* tetragonal (P42/nmc) Hf$_{0.5}$Zr$_{0.5}$O$_2$:Al with Al at a cation-site fraction of 6.25% and compensating V_O at an O-site fraction of 1.56%, on a (111) polar-phase template at +3% epitaxial strain, in its own energetically favored orientation, one Hf$_{15}$Zr$_{15}$Al$_2$O$_{63}$ quasirandom configuration: r2SCAN+rVV10 (remark: the tetragonal cell is distorted, and is tetragonal only on average) mean BEC of Al 3.20 e, mean BEC of Hf 5.14 e, mean BEC of Zr 5.30 e, mean BEC of O -2.59 e
* P21/c Hf$_{0.5}$Zr$_{0.5}$O$_2$ with 12.5% of the cations replaced by Al, charge-balanced by O vacancies at 3.12% site concentration, stress-free, Hf$_{14}$Zr$_{14}$Al$_4$O$_{62}$ SQS supercell, one configuration: r2SCAN+rVV10 mean BEC of Al 3.39 e, mean BEC of Hf 5.08 e, mean BEC of Zr 5.13 e, mean BEC of O -2.52 e
* wurtzite AlN with Mg on 16.7% of the cation sites and Ti on 16.7% of the cation sites, (0001) film at +1% biaxial strain, one quasi-random Al32Mg8Ti8N48 cell: r2SCAN+rVV10 average Born effective charge of Al perpendicular to the c axis 2.65 e, mean c-axis Born effective charge of Al 2.80 e, average Born effective charge of Mg perpendicular to the c axis 1.86 e, mean c-axis Born effective charge of Mg 2.08 e, average Born effective charge of Ti perpendicular to the c axis 3.42 e, mean c-axis Born effective charge of Ti 3.77 e
* polar orthorhombic Hf$_{0.5}$Zr$_{0.5}$O$_2$ (space group 29) with cation-site Al at 18.8% and compensating O vacancies on 4.69% of the O sublattice, stress-free, Hf$_{13}$Zr$_{13}$Al$_6$O$_{61}$ SQS supercell, one configuration: r2SCAN+rVV10 mean BEC of Al 3.21 e, mean BEC of Hf 5.07 e, mean BEC of Zr 5.20 e, mean BEC of O -2.50 e
* P21/c ZrO$_2$ with 6.25% of the cations replaced by Al, charge-balanced by O vacancies at 1.56% site concentration, on a (001) polar-phase template at -1% epitaxial strain, in its own energetically favored orientation, one Zr$_{30}$Al$_2$O$_{63}$ quasirandom configuration: r2SCAN+rVV10 mean BEC of Al 3.36 e, mean BEC of Zr 5.25 e, mean BEC of O -2.61 e
* wurtzite AlN alloyed with Mg and Zr at 16.7% and 16.7% of the cation sites, respectively, (0001) film, ε$_{xx}$ = ε$_{yy}$ = -1%, single SQS cell (Al$_{32}$Mg$_8$Zr$_8$N$_{48}$): r2SCAN+rVV10 average Born effective charge of Al perpendicular to the c axis 2.61 e, mean c-axis Born effective charge of Al 2.73 e, average Born effective charge of Mg perpendicular to the c axis 1.84 e, mean c-axis Born effective charge of Mg 2.02 e, average Born effective charge of Zr perpendicular to the c axis 3.86 e, mean c-axis Born effective charge of Zr 4.15 e
* wurtzite AlN with Sc on 27.1% of the cation sites, (0001) film at -1% biaxial strain, one quasi-random Al35Sc13N48 cell: r2SCAN+rVV10 average Born effective charge of Al perpendicular to the c axis 2.61 e, mean c-axis Born effective charge of Al 2.73 e, average Born effective charge of Sc perpendicular to the c axis 3.00 e, mean c-axis Born effective charge of Sc 3.18 e, average Born effective charge of N perpendicular to the c axis -2.72 e, mean c-axis Born effective charge of N -2.85 e
* wurtzite AlN alloyed with Be and Sn at 8.33% and 8.33% of the cation sites, respectively, stress-free, Al$_{40}$Be$_4$Sn$_4$N$_{48}$ SQS supercell, one configuration: r2SCAN+rVV10 average Born effective charge of Al perpendicular to the c axis 2.54 e, mean c-axis Born effective charge of Al 2.71 e, average Born effective charge of Be perpendicular to the c axis 1.82 e, mean c-axis Born effective charge of Be 1.88 e, average Born effective charge of Sn perpendicular to the c axis 3.19 e, mean c-axis Born effective charge of Sn 3.43 e